With DFT-HSE06, we obtain for the TiPtSi₂ (100) surface (Pmn2₁) (film thickness 8.0 Å) a calculated band gap of 0.00 eV.
Calculations on ZrSnS4 (C2/m) with HSE06+D3(BJ) (remark: doubtful: differences from other cells or methods may come from unequal k-meshes, smearings or other settings) yield a CBM effective mass of 0.83 mₑ.
Calculations on YScInN3 (Imm2) with DFT-PBEsol yield a cell parameter a of 3.307 Å, a lattice parameter b of 4.691 Å and a cell parameter along the c axis of 9.815 Å.
With r²SCAN+SOC, we obtain for an Al substitutional on In (AlIn) in Y₆PtIn₂ (P6̄2m) (on 1 of 6 sublattice sites) a near-Fermi-level density of states (DOS, window half-width ≈ 0.4 eV) of 1.221 states/eV per atom.
With DFT-r2SCAN, we obtain for Cd₅S₃Te₂ (Cm) a cell parameter a of 7.524 Å, a lattice parameter b of 4.344 Å and a cell parameter along the c axis of 17.96 Å.
With MGGAC, we obtain for the LiSbO₃ (112̄0) surface (R3̄c) (film thickness 7.8 Å) an electron affinity χ of 5.92 eV.
Calculations on the BaFeTeO₆ (112̄0) surface (P312) (film thickness 5.1 Å) with PBEsol+DMFT yield a calculated band gap of 1.83 eV.
Calculations on a neutral missing Pt atom (VPt) in NbCo₄Pt (F4̄3m) (supercell of 24 atoms) with vdW-DF2 yield a near-Fermi-level density of states (DOS, window half-width ≈ 0.4 eV) of 1.446 states/eV per atom, a spin polarisation near the Fermi level of -51.43 %, a total magnetic moment per cell of 16.54 μ_B and a maximum spin magnetic moment on a single atom of 1.172 μ_B.
With DFT-r2SCAN, we obtain for MnCoPdAu6 (Cm) an average distance between Mn and its 12 nearest neighbours of 2.849 Å and an average distance between Co and its 12 nearest neighbours of 2.840 Å.
Calculations on a neutral missing In atom (VIn) (site 1 of 2) in In₂Ga₂S₃Te (P3m1) (supercell of 32 atoms) with DFT (LDA) (remark: doubtful) yield a total magnetic moment per cell of 0.000 μ_B and a maximum spin magnetic moment on a single atom of 0.000 μ_B.
Calculations on the CoAl (112̄0) surface (P3m1) (film thickness 8.0 Å) with HSE03 yield a WF of 4.17 eV.
Calculations on a Hf substitutional on Zr (HfZr) in ZrNiGe₂ (P4/nmm) (on 1 of 8 sublattice sites) with DFT-PBEsol yield a near-Fermi-level density of states (DOS, window half-width ≈ 0.4 eV) of 0.631 states/eV per atom.